DFT results

DFT-PBEsol run on Hf₄FeZn₃ [P4/mmm], AFM, alternating (100) planes finished: density of states within about 0.4 eV of the Fermi level = 0.583 states/eV per atom, largest spin moment on one atom = 0.506 μB, energy relative to the ferromagnetic start = 38.20 meV per Fe atom
DFT-PBEsol run on Co9ZnGa2 [P4/mmm] finished: density of states within about 0.4 eV of the Fermi level = 1.444 states/eV per atom, spin polarisation near the Fermi level = -73.40 %, largest spin moment on one atom = 1.548 μB
PBEsol+D3(BJ) run on InB₇P₆As₂ [P3m1], -1.6% equibiaxial strain in (0001) finished: density of states within about 0.4 eV of the Fermi level = 0.106 states/eV per atom
DFT (LDA) run on TaW₃S₅Te₃ [P3m1] finished: density of states within about 0.4 eV of the Fermi level = 0.220 states/eV per atom
hybrid DFT (HSE06) run on MnCoPd2Pt8 [I4mm] finished: density of states within about 0.4 eV of the Fermi level = 0.595 states/eV per atom, spin polarisation near the Fermi level = 21.40 %, largest spin moment on one atom = 4.307 μB
DFT-PBEsol run on Ti₂CrCoPt₂Al₂ [F222] finished: density of states within about 0.4 eV of the Fermi level = 0.613 states/eV per atom, spin polarisation near the Fermi level = 0.59 %, largest spin moment on one atom = 0.694 μB, energy relative to the P-4m2 order = 46.77 meV/atom
DFT (LDA) run on Li₇Nb₁₂S₂₄ [P-1] finished: density of states within about 0.4 eV of the Fermi level = 0.386 states/eV per atom
vdW-DF2 run on Ga₇N₅P₂ [I-4m2] finished: density of states within about 0.4 eV of the Fermi level = 0.073 states/eV per atom